* orthorhombic GaNbO<sub>4</sub> [#30]: LDA (remark: doubtful: it includes the strain energy of another functional's geometry) energy of formation -2.69 eV per atom